| Formula | System | Theory | Remark | Result |
|---|---|---|---|---|
| TiN(111), with a full layer of O in the places of the next N, and H on one O in three | reaction O-H* + Hf(NMe2)4 → O-Hf(NMe2)3* + HNMe2 (Hf(NMe2)4 = tetrakis(dimethylamido)hafnium) at a full inhibitor layer of 3-hexyne (bound by hexyne + H* → C6H11*; 3.1 per nm²), less one molecule per cell,, 1.62 nm² cell, gas at 10 Pa | transition-state theory on r2SCAN+rVV10 | not checked against measurements; from a constrained structure, not a true saddle; other bonds change too; with estimated vibrations | log10 of the site-normalised net rate (s⁻¹) at 150 °C, parallel reactions not considered -13.4; log10 of the site-normalised net rate (s⁻¹) at 250 °C, parallel reactions not considered -11.9; log10 of the site-normalised net rate (s⁻¹) at 350 °C, parallel reactions not considered -10.8 |
| amorphous HfO2 surface with 6.7 F atoms per nm² | reaction HfCl4 → HfCl3* + Cl* at a full inhibitor layer of aniline (bound by aniline → aniline*; 3.3 per nm²), cell footprint 1.19 nm², gas pressure set to 10 Pa | transition-state theory on ωB97M-V//r2SCAN+rVV10 | not checked against measurements; a surface atom is drawn up, over an unknown barrier; from a constrained structure, not a true saddle; one patch of a glass that a learned potential made; the product can fall back, so it assumes a further step that takes 1 s; the slab has a lower form; the true top may be higher; with estimated vibrations | log10 of the site-normalised net rate (s⁻¹) at 150 °C, parallel reactions not considered -5.0; log10 of the site-normalised net rate (s⁻¹) at 250 °C, parallel reactions not considered -6.7; log10 of the site-normalised net rate (s⁻¹) at 350 °C, parallel reactions not considered -7.8 |
| a-SiO2 with an OH site density of 4.1 sites/nm² | reaction O-H* + Cu(dmap)2 → O-Cu(dmap)* + Hdmap (Cu(dmap)2 = bis(1-dimethylamino-2-propoxo)copper), cell footprint 1.45 nm², gas pressure set to 10 Pa | transition-state theory on rev-vdW-DF2//r2SCAN+rVV10 | this method missed its lab check on sticking probabilities; no saddle was found; one patch of a glass that a learned potential made; the slab has a lower form | log10 of the site-normalised net rate (s⁻¹) at 150 °C, parallel reactions not considered 4.2; log10 of the site-normalised net rate (s⁻¹) at 250 °C, parallel reactions not considered 4.1; log10 of the site-normalised net rate (s⁻¹) at 350 °C, parallel reactions not considered 4.1; log10 of the site-normalised net rate (s⁻¹) at 450 °C, parallel reactions not considered 4.1 |